r2SCAN predicts that Re diffusion along the (11-22)[1-100] symmetric tilt grain boundary in hcp Ru (remark: this method missed its lab check) has an energy of substitutional Re relative to the lowest-energy Re configuration there of 0.00 eV and a ΔE(Re_Ru–V_Ru) vs. the lowest-energy Re configuration there of 2.29 eV.